Calculated properties

MnNi2Zn2 (P2/m) was studied in r2SCAN meta-GGA, where its mass per unit volume equals 8.19 g/cm³, its formation energy with respect to competing phases equals 45 meV atom⁻¹, its cohesive energy equals 3.30 eV atom⁻¹ and its density of states at the Fermi level equals 0.39 per eV per atom.
TlCrO2 (R-3m) was studied in DFT (PBEsol), where its mass per unit volume equals 8.74 g/cm³ and its density of states at the Fermi level equals 0.57 per eV per atom.
Within r2SCAN+U, Tl4NiOF4 (P4/nmm) is found to have a heat of formation of -1.68 eV atom⁻¹.
Bi2Sn3I6 (R-3m) was studied in r2SCAN+rVV10, where its net magnetic moment μ equals 0.00 Bohr magnetons per atom.
Within r2SCAN meta-GGA, A15 V3Co is found to have a heat of formation of -0.16 eV atom⁻¹.
Within rev-vdW-DF2, LiZrNF2 (R3m) is found to have a mass per unit volume of 3.69 g/cm³ and a formation energy with respect to competing phases of 279 meV atom⁻¹.
TmPdGa2 (Cmcm) was studied in DFT (PBE), where its heat of formation equals -0.79 eV atom⁻¹.
Within r2SCAN meta-GGA, Mg2TiH6 (I4/mmm) is found to have a heat of formation of 0.00 eV atom⁻¹.